{"formula": "trigonal Ti₂V₅W₅ intermetallic", "sg": "P3m1", "case": "Hf_V (next to 2 Ti, 3 V and 9 W), 1 of 15 replaced", "xc": "WC", "remark": "doubtful: it includes the strain energy of another functional's geometry", "substitution energy [eV]": 0.52}
{"formula": "B5N4As", "sg": "Imm2, No. 44", "case": "substitutional Zn on the B site (next to 3 N), 1 out of 25", "xc": "PET-OMat-S (machine-learned potential)", "substitution energy [eV]": 2.90}